First-principles data

MACE-MPA-0 (machine-learned potential) gives Ti2MoAlC2 (P3m1) an elastic stiffness coefficient c44 of 108.2 GPa, an isotropic Poisson ratio (VRH) of 0.232, a polycrystalline longitudinal sound velocity of 7.723 km/s, a polycrystalline shear wave velocity of 4.562 km/s and a θD from elastic constants of 648.3 K.

MACE-MPA-0 (machine-learned potential) predicts that Ba2RuAgC (P4/mmm) has an elastic stiffness coefficient c44 of 9.27 GPa, an isotropic Poisson ratio (VRH) of 0.300, a polycrystalline longitudinal sound velocity of 3.477 km/s, a polycrystalline shear wave velocity of 1.858 km/s and a θD from elastic constants of 205.0 K.

PET-OMat-S (machine-learned potential) gives YSc2In3N6 (P-3m1) an elastic stiffness coefficient c44 of 89.90 GPa, an isotropic Poisson ratio (VRH) of 0.244, a polycrystalline longitudinal sound velocity of 6.765 km/s, a polycrystalline shear wave velocity of 3.938 km/s and a θD from elastic constants of 555.8 K.

PET-MAD-S 1.6 (machine-learned potential) gives KNaAg2Se2 (P-3m1) an elastic stiffness coefficient c44 of 12.25 GPa, an isotropic Poisson ratio (VRH) of 0.294, a polycrystalline longitudinal sound velocity of 3.320 km/s, a polycrystalline shear wave velocity of 1.793 km/s and a θD from elastic constants of 204.0 K.

PET-OMat-S (machine-learned potential) predicts that HfZrSiP (R3m) has an elastic stiffness coefficient c44 of 92.08 GPa, an isotropic Poisson ratio (VRH) of 0.283, a polycrystalline longitudinal sound velocity of 5.368 km/s, a polycrystalline shear wave velocity of 2.953 km/s and a θD from elastic constants of 367.0 K.

DFT-PBEsol predicts that RhSn2 (Fm-3m) has an elastic stiffness coefficient c44 of 32.26 GPa, an isotropic Poisson ratio (VRH) of 0.365, a polycrystalline longitudinal sound velocity of 4.241 km/s, a polycrystalline shear wave velocity of 1.957 km/s and a θD from elastic constants of 237.9 K.

PET-OMat-S (machine-learned potential) gives NaZn2AlTe4 (I-42m) an elastic stiffness coefficient c44 of 15.58 GPa, an isotropic Poisson ratio (VRH) of 0.337, a polycrystalline longitudinal sound velocity of 3.353 km/s, a polycrystalline shear wave velocity of 1.664 km/s and a θD from elastic constants of 174.7 K.

MACE-MPA-0 (machine-learned potential) gives Ca2LaTaO6 (R-3) an elastic stiffness coefficient c44 of 55.54 GPa, an isotropic Poisson ratio (VRH) of 0.290, a polycrystalline longitudinal sound velocity of 6.058 km/s, a polycrystalline shear wave velocity of 3.295 km/s and a θD from elastic constants of 445.6 K.

PET-OMAD-S (machine-learned potential) predicts that Nb5Ta2 (R-3m) has an elastic stiffness coefficient c44 of 23.93 GPa, an isotropic Poisson ratio (VRH) of 0.437, a polycrystalline longitudinal sound velocity of 4.032 km/s, a polycrystalline shear wave velocity of 1.352 km/s and a θD from elastic constants of 176.2 K.

DFT-PBEsol gives half-Heusler ZrRhBi an elastic stiffness coefficient c44 of 55.60 GPa, an isotropic Poisson ratio (VRH) of 0.318, a polycrystalline longitudinal sound velocity of 4.523 km/s, a polycrystalline shear wave velocity of 2.339 km/s and a θD from elastic constants of 280.6 K.

PET-OMat-S (machine-learned potential) predicts that CsGaAsH (P3m1) has an elastic stiffness coefficient c44 of 18.16 GPa, an isotropic Poisson ratio (VRH) of 0.251, a polycrystalline longitudinal sound velocity of 3.375 km/s, a polycrystalline shear wave velocity of 1.947 km/s and a θD from elastic constants of 218.2 K.

DFT-PBEsol predicts that La2Zn2AsSbO2 (P4mm) has an elastic stiffness coefficient c44 of 20.08 GPa, an isotropic Poisson ratio (VRH) of 0.308, a polycrystalline longitudinal sound velocity of 4.071 km/s, a polycrystalline shear wave velocity of 2.146 km/s and a θD from elastic constants of 265.5 K.